Calculated properties

We ran DFT (r2SCAN) on Ni2Ga in P-3m1 and found that its states at the Fermi level per eV per atom of its element (Ni 3d) is 0.52, its states at the Fermi level per eV per atom of its element (Ga 4s) is 0.037 and its states at the Fermi level per eV per atom of its element (Ga 4p) is 0.22.

We ran DFT (r2SCAN) on TaFe2Pd in P4/mmm and found that its states at the Fermi level per eV per atom of its element (Ta 5d) is 0.24, its states at the Fermi level per eV per atom of its element (Fe 3d) is 0.65 and its states at the Fermi level per eV per atom of its element (Pd 4d) is 0.14.